* tantalum ruthenium telluride TaRu2Te6 (No. 12): r2SCAN+rVV10 volume per atom 26.0 A^3/atom